DFT results

compound & symmetry & system & theory & remark & result \\
\hline
monoclinic rubidium strontium tin selenide Rb$_{2}$SrSn$_{2}$Se$_{4}$(010) surface & No. 12 & 4.2 Å film & r²SCAN+D3(BJ)-ATM & - & EA 3.2 eV \\
orthorhombic Ca-Ni-Al compound CaNi$_{5}$Al$_{7}$ & No. 44 & - & DFT-r2SCAN & - & N(E) within ~0.4 eV of E$_{F}$ 0.450 states/eV per atom \\
orthorhombic Ba-Ag-In-Sn compound BaAg$_{2}$InSn & No. 44 & - & SG4 & - & N(E) within ~0.2 eV of E$_{F}$ 0.444 states/eV per atom \\
D019 MoIr$_{3}$(0001) surface & - & 8.7 Å film & optB86b-vdW & doubtful: it includes the strain energy of another functional's geometry & surface energy σ 3.0 J/m^2 \\